Calculated properties

non-crystalline In-Ga oxide of metal composition In:Ga = 2:1, O atom (bonded to 2 In and 1 Ga; 3.02 Å from the defect) at interstitial H (charge +1; as a hydroxyl; nearest metals Ga at 2.6 Å, In at 2.7 Å, In at 2.8 Å, In at 2.8 Å and Ga at 3.1 Å); HSE06 on r²SCAN geometries (remark: such values missed their lab check; a learned potential made the glass); quadrupole coupling C_Q of ¹⁷O 3.27 MHz
lone Nb adatom at a step of Cu(100) whose edge runs along a close-packed row; transition-state theory on PBEsol with r²SCAN+rVV10's prefactor (remark: the same calculation in r2SCAN+rVV10 missed its lab check on barriers; the adatom is metastable, as it's lower once it enters or rearranges the surface; functionals disagree on its spin; the prefactor is assumed, and may be tenfold off); rate per path of descending the step by exchange (25 °C) 3.3e+07 s⁻¹; rate per path of descending the step by exchange (100 °C) 3.3e+08 s⁻¹; rate per path of descending the step by exchange (250 °C) 4.4e+09 s⁻¹; rate per path of descending the step by exchange (400 °C) 1.9e+10 s⁻¹
non-crystalline In-Zn oxide of metal composition In:Zn = 2:1, Zn atom (bonded to 4 O; 2.52 Å from the defect) at interstitial H (charge -1; as H on metal; nearest metals In at 1.9 Å, In at 2.0 Å, Zn at 2.5 Å, Zn at 2.8 Å and In at 3.0 Å); LAK on r²SCAN geometries (remark: such values missed their lab check; a learned potential made the glass; usually not the lowest form at this charge; the sign means little, as η is near 1); quadrupole coupling C_Q of ⁶⁷Zn -17.6 MHz
Si$_{28}$B$_{6}$P$_{4}$O$_{75}$ glass (a borophosphosilicate with Si, B and P in the atomic proportions 14:3:2), reaction B-O + CH3OH → B-OCH3 + H-O of one molecule with one B-O bond, at the TS of one bond taken as typical, 1.35 Å long, attacked B 3-fold coordinated by O, leaving O attached to 1 B and 1 Si at 149° from the bond; r²SCAN+rVV10 (remark: the glass is a bond-switching model; the attacked bond doesn't fully break); imaginary wavenumber with the rest of the glass held still 944 cm-1; distance from the attacked B to the leaving O 1.64 Å; distance from the attacked B to the molecule's O 1.53 Å; distance from the molecule's O to the transferred H 1.30 Å; distance from the leaving O to the transferred H 1.15 Å